Formula	Space group	System	Theory	Remark	Result	experiment
GaTlTe2(101) surface	I4/mcm	7.9 Å thick layer	DFT-PBEsol	-	calculated Eg (direct) 1.140 eV	-
CoPd	P-6m2	(11-20) surface, 9.3 Å film	DFT-PBEsol	-	calculated band gap Eg 0.0 eV	bulk Pd0.5Co0.5 (alloy): band gap 0 eV (metallic, no gap)
TiAl	P-6m2	(11-20) surface, 10.1 Å film	DFT-PBEsol	doubtful: it includes the strain energy of another functional's geometry	surface energy σ 1.7 J/m^2	-
wurtzite SiC	-	neutral silicon-on-carbon antisite defect, in-plane strain: -0.75% biaxial, plane: (0001), cell size: 36 atoms, μ_C at the C-rich limit	MACE-MPA-0 (machine-learned potential)	-	defect formation enthalpy ΔHf 5.4 eV	-
HfSiS	P4/nmm	Ti substituting for Hf, under -1% of biaxial strain in the (001) plane, 1 in 8	LAK	-	calculated ε(lowest unoccupied) − ε(highest occupied) 0.169 eV	-
GaInSeTe	R3m	neutral tellurium vacancy, biaxial ε∥ = +1%, (0001) plane in the ordered lattice's basis, cell size 28 atoms	PBE+D3(BJ)	-	mean outward relaxation of the nearest neighbours around the defect -0.405 angstrom; maximum atomic displacement in the host lattice 0.485 angstrom	-
InScYN3	P3m1	-	PET-OMAD-S+D3(BJ) (machine-learned potential)	-	elastic constant C44 90.85 GPa; polycrystalline Poisson's ratio ν (Hill average) 0.260; aggregate compressional wave velocity VP 7.100 km/s; transverse elastic wave velocity in the polycrystal 4.044 km/s; elastic Debye temperature θD 579.1 K	-
ScAlSe3	P3m1	-	rSCAN	-	reciprocal of the direction-averaged inverse hole effective mass 0.502 m_e	-
rutile VO2(100) surface	-	6.8 Å thick layer	DFT-PBEsol	-	work function φ 5.7 eV	VO2 (P21/c): work function 4.81 eV
ordered Ga0.5Al0.5N	Cm	-	DFT-PBEsol	doubtful: it includes the strain energy of another functional's geometry	heat of formation -1.0 eV/atom	-
Co2PtSi6(001) surface	Immm	5.8 Å thick layer	DFT-PBE	doubtful	electronic density of states near the Fermi level (within about 0.2 eV) 0.427 states/eV per atom	-
A15 V3Ge	Pm-3n	silicon at the germanium position, 1 out of 8	r2SCAN+D3(BJ)-ATM	-	electronic density of states near the Fermi level (within about 0.4 eV) 1.179 states/eV per atom	-
hcp Al	-	-	PBE+D3(BJ)	-	electronic density of states near the Fermi level (within about 0.4 eV) 0.401 states/eV per atom	-
Pd2BaAs2	P2/m	neutral palladium vacancy, vs. pure elements, 30 atoms/cell	DFT-PBEsol	-	defect formation enthalpy ΔHf 0.9 eV	-
Hf2Te2HF3	Fmmm	-	DFT-PBE	-	formation energy referenced to the P4/mmm phases of HfTeF2 and HfTeH2 6.078 meV/atom	-
SnSb2Te4	R-3m	sheet, 1 layer	HSEsol	-	calculated band gap Eg 0.8 eV	-